Calculated properties

Compound, System, Functional, Remark, Binding energy (positive if they attract) (S_O(+2) + S_O(+2) → S_O–S_O(+4)) [eV], Binding energy (positive if they attract) (S_O(0) + S_O(+2) → S_O–S_O(+2)) [eV], Binding energy (positive if they attract) (S_O(0) + S_O(0) → S_O–S_O(0)) [eV], Binding energy (positive if they attract) (S_O(-1) + S_O(0) → S_O–S_O(-1)) [eV]
monoclinic hafnia, substitutional S on the O site next to substitutional S on the O site (S_O–S_O), PBE0, a level of S_O–S_O may be missing, 0.35, 1.38, 0.50, 0.58